Q: What does M05-2X give for trigonal Sr₃Ga₃Ge₂TaO₁₄ (P321, No. 150)?
A: The theoretical widest gap in the density of states around E_F is 8.831 eV and the theoretical electronic gap between occupied and empty levels is 8.831 eV.

Q: What does r2SCAN meta-GGA give for tetragonal Cs₂TeCl₄I₂ (I4/mmm, No. 139)?
A: The theoretical widest gap in the density of states around E_F is 1.954 eV and the theoretical electronic gap between occupied and empty levels is 1.954 eV.

When YNbO4 (C2/c) is measured, the band gap is 4.1 eV.
Task: estimate the HSE06 hybrid DFT result for monoclinic YNbO₄.
Answer: theoretical widest gap in the density of states around E_F 5.279 eV and theoretical electronic gap between occupied and empty levels 5.279 eV

Task: estimate the r2SCAN meta-GGA result for the Bi_Te defect (4-fold site) in orthorhombic BaMgTe₂O₇ (Ama2, No. 40) (substitution level 1/12) (remark: doubtful: the cell isn't fully relaxed).
Answer: theoretical widest gap in the density of states around E_F 2.503 eV and theoretical electronic gap between occupied and empty levels 0.227 eV